one additional F atom incorporated in an amorphous Ti35Si22N43 matrix, averaged over cells, excluding ZPE by RPBE on rescaled r2SCAN geometries (remark: not checked against measurements; the glass itself settled at a site, which makes this unsure; a learned potential made the glass) → lowest site solution energy per atom referenced to gaseous F2 -3.75 eV